At the r²SCAN+rVV10 level, Sn(100) (I4$_1$/amd) grown on LaScO$_3$(001) (Pnma) (remark: this method failed a lab check: work of separation) shows a work of separation W$_{sep}$ of 0.858 J m⁻².
At the r²SCAN+rVV10 with HSE06 band edges level, NbFeSb(110) (F-43m)/Ge(110) (Fd-3m) shows a valence band offset (NbFeSb relative to Ge) of -0.0942 eV and a conduction band offset (NbFeSb relative to Ge) of 0.491 eV.
At the r²SCAN+rVV10 with HSE06 band edges level, Ir(001) deposited on BaF$_2$(111) shows a Schottky barrier to the conduction band of 4.26 eV.
According to an optimally tuned hybrid with spin-orbit coupling, MoSi2-type Al$_2$Os has a calculated electronic band gap of 0.8 eV.
According to r²SCAN+rVV10 with HSE06 band edges, CdSe(110) (F-43m)/As$_2$Se$_3$(010) (P2$_1$/c) has a valence band offset (CdSe relative to As$_2$Se$_3$) of -0.0807 eV and a conduction band offset (CdSe relative to As$_2$Se$_3$) of -0.655 eV.
According to r²SCAN+rVV10, PtSe$_2$(0001) (P-3m1) grown on Cu$_3$PSe$_4$(010) (Pmn2$_1$) has a closest atomic contact across the interface of 2.44 Å and an interface dipole Δ of 0.166 eV.
According to r²SCAN+rVV10, P63/mmc Nd(0001) on I4/mcm Ta2Ni(110) has a work of separation W$_{sep}$ of 3.36 J m⁻², a closest atomic contact across the interface of 2.90 Å and a contact potential across the interface of -0.615 eV.
According to r²SCAN+rVV10 with HSE06 band edges, Zr$_3$GeO$_8$(001) (I-42m)/SiO$_2$(001) (P4$_1$2$_1$2) has a valence band offset (Zr$_3$GeO$_8$ relative to SiO$_2$) of 0.926 eV and a conduction band offset (Zr$_3$GeO$_8$ relative to SiO$_2$) of -0.914 eV.